{"compound": "α-cristobalite SiO2(101) surface with 4.9 single silanol groups per nm²", "system": "band of the bend of CH bonded to two C and Mg (mixed with the C-C stretch of CH bonded to two C and Mg; the highest in wavenumber of 4 such; 2 modes per cell) at the reacting site after the step O-SiMe3* + MgCp2 → O-Mg(C5H5)* + Si(C5H5)Me3 (earlier: SiMe3(NMe2) binds at O-H and loses NMe2 as HNMe2), in-plane cell area of 1.6 nm²", "method": "rev-vdW-DF2", "remark": "not checked against measurements; the product may have lower forms", "infrared band strength per cell for out-of-plane polarisation [km/mol]": 1.9}